First-principles data

| crystal | symmetry | theory | result |
|---|---|---|---|
| Hf2AsS2 | R-3m | r²SCAN+rVV10 | imaginary part of the interband dielectric function at 0.5 eV 0.00; imaginary part of the interband dielectric function at 0.75 eV 0.65; imaginary part of the interband dielectric function at 1 eV 4.3; imaginary part of the interband dielectric function at 1.25 eV 15; imaginary part of the interband dielectric function at 1.5 eV 17; imaginary part of the interband dielectric function at 2 eV 7.0 |
| CeMn2Si2 | I4/mmm | r²SCAN | imaginary part of the interband dielectric function at 0.5 eV 19; imaginary part of the interband dielectric function at 0.75 eV 25; imaginary part of the interband dielectric function at 1 eV 20; imaginary part of the interband dielectric function at 1.25 eV 20; imaginary part of the interband dielectric function at 1.5 eV 18; imaginary part of the interband dielectric function at 2 eV 21 |
| Sn (tin) | Fm-3m | r²SCAN | imaginary part of the interband dielectric function at 3 eV 9.9; imaginary part of the interband dielectric function at 5 eV 1.3 |
| Zr2TiIr2In3 | Amm2 | r²SCAN | imaginary part of the interband dielectric function at 3 eV 17; imaginary part of the interband dielectric function at 5 eV 11 |
| W2BeB | Amm2 | r²SCAN | imaginary part of the interband dielectric function at 3 eV 15; imaginary part of the interband dielectric function at 5 eV 14 |
| Ta5Nb2 | I4/mmm | r²SCAN | imaginary part of the interband dielectric function at 0.5 eV 34; imaginary part of the interband dielectric function at 0.75 eV 11; imaginary part of the interband dielectric function at 1 eV 8.2; imaginary part of the interband dielectric function at 1.25 eV 9.0; imaginary part of the interband dielectric function at 1.5 eV 8.7; imaginary part of the interband dielectric function at 2 eV 8.1 |
| W3Al2Si4 | C2 | r²SCAN | imaginary part of the interband dielectric function at 3 eV 17; imaginary part of the interband dielectric function at 5 eV 23 |
| Zn5In | Cmmm | r²SCAN | imaginary part of the interband dielectric function at 3 eV 8.0; imaginary part of the interband dielectric function at 5 eV 1.1 |
| Pd8PtSb2 | Immm | r²SCAN | imaginary part of the interband dielectric function at 0.5 eV 87; imaginary part of the interband dielectric function at 0.75 eV 51; imaginary part of the interband dielectric function at 1 eV 43; imaginary part of the interband dielectric function at 1.25 eV 33; imaginary part of the interband dielectric function at 1.5 eV 26; imaginary part of the interband dielectric function at 2 eV 19 |
| Sc4NiRh2Ga | R-3m | r²SCAN | imaginary part of the interband dielectric function at 3 eV 10; imaginary part of the interband dielectric function at 5 eV 12 |
| ScZn2Al | P4/mmm | r²SCAN | imaginary part of the interband dielectric function at 3 eV 13; imaginary part of the interband dielectric function at 5 eV 11 |
| Pt4Cu4Au5 | I4/m | r²SCAN | imaginary part of the interband dielectric function at 0.5 eV 105; imaginary part of the interband dielectric function at 0.75 eV 72; imaginary part of the interband dielectric function at 1 eV 45; imaginary part of the interband dielectric function at 1.25 eV 34; imaginary part of the interband dielectric function at 1.5 eV 28; imaginary part of the interband dielectric function at 2 eV 18 |
| Sr3MgRh3 | Cmcm | r²SCAN | imaginary part of the interband dielectric function at 3 eV 11; imaginary part of the interband dielectric function at 5 eV 3.6 |
| Ba5In4 | C2/m | r²SCAN | imaginary part of the interband dielectric function at 3 eV 9.0; imaginary part of the interband dielectric function at 5 eV 3.5 |
| Sr2Mg6Si3 | P-62m | r²SCAN | imaginary part of the interband dielectric function at 3 eV 18; imaginary part of the interband dielectric function at 5 eV 4.0 |
| Ca2LaGeN | P4/mmm | r²SCAN | imaginary part of the interband dielectric function at 0.5 eV 11; imaginary part of the interband dielectric function at 0.75 eV 9.7; imaginary part of the interband dielectric function at 1 eV 8.4; imaginary part of the interband dielectric function at 1.25 eV 8.0; imaginary part of the interband dielectric function at 1.5 eV 7.8; imaginary part of the interband dielectric function at 2 eV 8.4 |